{"compound": "Pb4Cd2Se5Te", "space_group": "P-3m1", "method": "DFT-r2SCAN", "electron effective mass [m_e]": 0.17}